Compound, Space group, System, Theory, Result
SrPd2Sn2, #139, -, HSE06, average DOS within approximately ±0.2 eV of the Fermi level 0.445 states/eV per atom
Hf2Ta2C3N, Pmmm, -, PBEsol, average DOS within approximately ±0.2 eV of the Fermi level 0.231 states/eV per atom; Voigt–Reuss–Hill shear modulus 201.3 GPa; E_Hill 491.9 GPa; Poisson's ratio (Voigt–Reuss–Hill average) 0.222; longitudinal sound velocity v_l (polycrystalline) 6.345 km/s; v_t (polycrystal) 3.795 km/s
Mg4RhCu, #97, -, HSE06, average DOS within approximately ±0.2 eV of the Fermi level 0.172 states/eV per atom; Voigt–Reuss–Hill shear modulus 36.44 GPa; E_Hill 91.72 GPa; C11 99.76 GPa; C12 56.80 GPa; C13 34.19 GPa
AuGaSSe, #186, with the lattice vectors of InGaSSe, LDA, average DOS within approximately ±0.2 eV of the Fermi level 0.648 states/eV per atom
LiPtIn2, #225, -, r²SCAN+SOC, average DOS within approximately ±0.2 eV of the Fermi level 0.228 states/eV per atom; mean carrier speed at the Fermi energy 11.18 10⁵ m/s
TiIr2Al, Fm-3m, on the lattice of TiCo2Al, AM05+SOC, average DOS within approximately ±0.2 eV of the Fermi level 0.995 states/eV per atom
CoGe (cobalt monogermanide), #62, (010) plane strained biaxially by -1%, vdW-DF-cx, average DOS within approximately ±0.2 eV of the Fermi level 0.810 states/eV per atom
1T-NbTe2, P-3m1, +1.5% uniaxial strain along [11-20], HSE12, average DOS within approximately ±0.2 eV of the Fermi level 0.496 states/eV per atom; mean carrier speed at the Fermi energy 5.783 10⁵ m/s